DFT results

r2SCAN+U+rVV10 gives orthorhombic potassium manganese oxide (KMnO2) [Pmc21] an E_f of -1.96 eV/atom.
DFT-r2SCAN gives ScMn3Co8Si4 [Pm-3m] an E_f of -0.49 eV/atom.
r2SCAN+U gives monoclinic sodium lithium vanadium oxide (NaLiV2O6) [C2/c] an E_f of -2.40 eV/atom.
r2SCAN+rVV10 gives orthorhombic cesium silver zirconium telluride (CsAgZrTe3) [Cmcm] an E_f of -0.95 eV/atom.